Computed values

crystal	system	theory	remark	activation energy from the adsorbed state [eV]
dimerized Ge(100)-(2×1) with one OH at the same end of every dimer in the row and one H at the opposite end	etch step (*Ge)2(*GeH)Ge(OH) + HCl(g) → (*Ge)(*GeH)GeCl(OH) + *GeH (HCl breaking the Ge-Ge back bond), at the Ge coordinated before reaction to one O (1.80 Å) and three Ge (2.44, 2.45, 2.52 Å), the 2.45 Å bond breaking, 1.28 nm² cell	rev-vdW-DF2//r²SCAN+rVV10	r2SCAN+rVV10 missed its lab check on barriers; a higher saddle may lie on the way; a lower path may exist; a proton is already shared or passed in the adsorbed state; the saddle covers only a later part of the step	2.10